| compound | symmetry | method | Voigt–Reuss–Hill shear modulus [GPa] | E_VRH [GPa] | elastic stiffness c11 [GPa] | elastic stiffness c12 [GPa] | elastic stiffness c13 [GPa] | elastic stiffness c33 [GPa] |
|---|---|---|---|---|---|---|---|---|
| RhNaSe2 | P-3m1 | PET-OMat-S (machine-learned potential) | 28.85 | 73.80 | 115.9 | 34.31 | 34.89 | 72.65 |